Computed values

When α-CsPbI3 (Pm-3m, no. 221) is calculated with HSE06+D3(BJ), the calculated bandgap is 2.01 eV.
When Na2TaNbO6 (R3) is calculated with PBE0@PBE, the calculated bandgap is 6.95 eV.
When tetragonal Hf3TiCN3 (P4mm, no. 99) ((110) plane strained biaxially by -2%) is calculated with r²SCAN, the calculated bandgap is 0.00 eV.
When 6H-SiC ((11-20) plane strained biaxially by -1.2%) is calculated with HSE06@PBE, the calculated bandgap is 2.83 eV. Measurements on unstrained SiC (6H, P63mc) find a band gap of 3.0 eV (indirect).